ωB97M-V/SMD//B3LYP-D4 run on the aqueous cleavage of the Y-O bond of Y(OH)F(H2O)-OY(OH)2(H2O) (a cluster model of Y2O3) by F⁻, 3 further explicit waters, etchant at 1 mol/L, a path on which the metal first binds the new group (remark: this method missed its lab check; rough, as its top isn't a saddle; the metal has fewer neighbors than in many solids, so may react far more easily than its film; the metal may hold too few waters; ωB97M-V's barriers on metals are below measured ones; forms with a further bridge, which can be much lower, were left out) finished: gas-phase electronic component of the free-energy barrier at 25 °C = 83.9 kJ/mol, continuum solvation contribution to the Gibbs energy of activation at 25 °C = -45.3 kJ/mol, zero-point energy contribution to the Gibbs free energy of activation at 25 °C = -2.8 kJ/mol, thermal enthalpy contribution to the Gibbs free energy of activation at 25 °C = 1.0 kJ/mol, −TΔS contribution to ΔG‡ at 25 °C = -2.6 kJ/mol
ωB97M-V/SMD//B3LYP-D4 run on aqueous etch step in which water, assisted by H3PO4, cleaves the Si-Si bond of the Si cluster model SiH(SiH3)F-SiH3, 3 further explicit waters, etchant at 1 mol/L, associative path (remark: this method missed its lab check) finished: gas-phase electronic component of the free-energy barrier at 25 °C = 22.6 kJ/mol, continuum solvation contribution to the Gibbs energy of activation at 25 °C = 30.1 kJ/mol, zero-point energy contribution to the Gibbs free energy of activation at 25 °C = -3.6 kJ/mol, thermal enthalpy contribution to the Gibbs free energy of activation at 25 °C = -1.2 kJ/mol, −TΔS contribution to ΔG‡ at 25 °C = 56.5 kJ/mol
ωB97M-V/SMD//B3LYP-D4 run on aqueous cleavage of the Si-Si bond of Si(OSiH3)(SiH3)(OH)-SiH3 (a cluster model of silicon with oxygen) by F⁻, 3 further explicit waters, etchant at 1 mol/L, associative path (remark: this method missed its lab check) finished: gas-phase electronic component of the free-energy barrier at 25 °C = -107.3 kJ/mol, continuum solvation contribution to the Gibbs energy of activation at 25 °C = 80.8 kJ/mol, zero-point energy contribution to the Gibbs free energy of activation at 25 °C = 9.4 kJ/mol, thermal enthalpy contribution to the Gibbs free energy of activation at 25 °C = -2.4 kJ/mol, −TΔS contribution to ΔG‡ at 25 °C = 59.7 kJ/mol
ωB97M-V/SMD//B3LYP-D4 run on Si-O hydrolysis of Si(OH)3-OTi(OH)3 (Ti silicate cluster) aided by H3PO4(aq), 3 further explicit waters, etchant at 1 mol/L, associative path (remark: this method missed its lab check; the metal has fewer neighbors than in many solids, so may react far more easily than its film; the metal may hold too few waters; forms with a further bridge, which can be much lower, were left out) finished: gas-phase electronic component of the free-energy barrier at 25 °C = 123.6 kJ/mol, continuum solvation contribution to the Gibbs energy of activation at 25 °C = -34.7 kJ/mol, zero-point energy contribution to the Gibbs free energy of activation at 25 °C = -5.7 kJ/mol, thermal enthalpy contribution to the Gibbs free energy of activation at 25 °C = -0.6 kJ/mol, −TΔS contribution to ΔG‡ at 25 °C = -1.2 kJ/mol
ωB97M-V/SMD//B3LYP-D4 run on the aqueous cleavage of the Sc-N bond of Sc(OH)F(H2O)-NHSc(OH)2(H2O) (a cluster model of ScN) by HF2⁻, 3 further explicit waters, etchant at 1 mol/L, a path on which the metal first binds the new group (remark: this method missed its lab check; the metal has fewer neighbors than in many solids, so may react far more easily than its film; the metal may hold too few waters; ωB97M-V's barriers on metals are below measured ones; forms with a further bridge, which can be much lower, were left out) finished: gas-phase electronic component of the free-energy barrier at 25 °C = 82.6 kJ/mol, continuum solvation contribution to the Gibbs energy of activation at 25 °C = -28.6 kJ/mol, zero-point energy contribution to the Gibbs free energy of activation at 25 °C = -9.3 kJ/mol, thermal enthalpy contribution to the Gibbs free energy of activation at 25 °C = -1.7 kJ/mol, −TΔS contribution to ΔG‡ at 25 °C = 5.6 kJ/mol
ωB97M-V/SMD//B3LYP-D4 run on the aqueous cleavage of the Ti-N bond of Ti(OH)3-NHTi(OH)3 (a cluster model of the oxidised surface of a nitride of Ti) by water, 3 further explicit waters, in pure water, hydrolysis (remark: this method missed its lab check; the metal has fewer neighbors than in many solids, so may react far more easily than its film; the metal may hold too few waters; ωB97M-V's barriers on metals are below measured ones; forms with a further bridge, which can be much lower, were left out) finished: gas-phase electronic component of the free-energy barrier at 25 °C = 36.7 kJ/mol, continuum solvation contribution to the Gibbs energy of activation at 25 °C = -2.5 kJ/mol, thermal enthalpy contribution to the Gibbs free energy of activation at 25 °C = 4.7 kJ/mol, −TΔS contribution to ΔG‡ at 25 °C = -9.8 kJ/mol
ωB97M-V/SMD//B3LYP-D4 run on Si–O scission by 2 HF(aq) in the Si(OSiH3)2(OH)-OH cluster representing SiO2, 3 further explicit waters, etchant at 1 mol/L, its parts already together, associative path (remark: this method missed its lab check) finished: gas-phase electronic component of the free-energy barrier at 25 °C = -20.1 kJ/mol, continuum solvation contribution to the Gibbs energy of activation at 25 °C = 1.4 kJ/mol, zero-point energy contribution to the Gibbs free energy of activation at 25 °C = 16.7 kJ/mol, thermal enthalpy contribution to the Gibbs free energy of activation at 25 °C = -4.3 kJ/mol, −TΔS contribution to ΔG‡ at 25 °C = 66.7 kJ/mol
ωB97M-V/SMD//B3LYP-D4 run on Si–N bond cleavage by aqueous HF2⁻ in the silicon nitride cluster model SiF3-N(SiH3)2, no further explicit waters, etchant at 1 mol/L, associative path (remark: this method missed its lab check; with so few waters the barrier may be far off; ωB97M-V's Si-N barriers are far below those from measured etch rates) finished: gas-phase electronic component of the free-energy barrier at 25 °C = 98.7 kJ/mol, continuum solvation contribution to the Gibbs energy of activation at 25 °C = -44.8 kJ/mol, zero-point energy contribution to the Gibbs free energy of activation at 25 °C = -6.2 kJ/mol, thermal enthalpy contribution to the Gibbs free energy of activation at 25 °C = -2.7 kJ/mol, −TΔS contribution to ΔG‡ at 25 °C = 7.4 kJ/mol
ωB97M-V/SMD//B3LYP-D4 run on breaking of the Ti-O bond in a cluster model of TiO2, Ti(OH)3-OTi(OH)3, by HF with H3O⁺ participation in the aqueous phase, 3 further explicit waters, etchant at 1 mol/L, its parts already together, a path on which the metal first binds the new group (remark: this method missed its lab check; rough, as its top isn't a saddle; the metal has fewer neighbors than in many solids, so may react far more easily than its film; the metal may hold too few waters; ωB97M-V's barriers on metals are below measured ones; forms with a further bridge, which can be much lower, were left out) finished: gas-phase electronic component of the free-energy barrier at 25 °C = 219.9 kJ/mol, continuum solvation contribution to the Gibbs energy of activation at 25 °C = -168.4 kJ/mol, zero-point energy contribution to the Gibbs free energy of activation at 25 °C = 3.6 kJ/mol, thermal enthalpy contribution to the Gibbs free energy of activation at 25 °C = -1.6 kJ/mol, −TΔS contribution to ΔG‡ at 25 °C = 1.7 kJ/mol
ωB97M-V/SMD//B3LYP-D4 run on the aqueous cleavage of the Si-N bond of SiF3-N(CH3)SiH3 (a cluster model of SiCN) by F⁻, 3 further explicit waters, etchant at 1 mol/L, associative path (remark: this method missed its lab check; ωB97M-V's Si-N barriers are far below those from measured etch rates) finished: gas-phase electronic component of the free-energy barrier at 25 °C = 59.9 kJ/mol, continuum solvation contribution to the Gibbs energy of activation at 25 °C = -24.3 kJ/mol, zero-point energy contribution to the Gibbs free energy of activation at 25 °C = -8.4 kJ/mol, thermal enthalpy contribution to the Gibbs free energy of activation at 25 °C = -6.2 kJ/mol, −TΔS contribution to ΔG‡ at 25 °C = 15.4 kJ/mol
ωB97M-V/SMD//B3LYP-D4 run on aqueous cleavage of the Si-Si bond of SiF3-SiH2BH3⁻ (a cluster model of boron-doped silicon) by F⁻, 3 further explicit waters, etchant at 1 mol/L, associative path (remark: this method missed its lab check; continuum solvation is poor at so high a charge; a lower path may exist) finished: gas-phase electronic component of the free-energy barrier at 25 °C = 315.3 kJ/mol, continuum solvation contribution to the Gibbs energy of activation at 25 °C = -254.6 kJ/mol, zero-point energy contribution to the Gibbs free energy of activation at 25 °C = 4.9 kJ/mol, thermal enthalpy contribution to the Gibbs free energy of activation at 25 °C = -7.4 kJ/mol, −TΔS contribution to ΔG‡ at 25 °C = 73.4 kJ/mol
ωB97M-V/SMD//B3LYP-D4 run on Si–N bond cleavage by HF at SiF2-NH in the SiF2NH(SiH2NH)3 ring (silicon nitride cluster model) in aqueous solution, 3 further explicit waters, etchant at 1 mol/L, associative path (remark: this method missed its lab check; ωB97M-V's Si-N barriers are far below those from measured etch rates) finished: gas-phase electronic component of the free-energy barrier at 25 °C = 109.1 kJ/mol, continuum solvation contribution to the Gibbs energy of activation at 25 °C = -72.6 kJ/mol, zero-point energy contribution to the Gibbs free energy of activation at 25 °C = -7.6 kJ/mol, thermal enthalpy contribution to the Gibbs free energy of activation at 25 °C = -8.8 kJ/mol, −TΔS contribution to ΔG‡ at 25 °C = 19.1 kJ/mol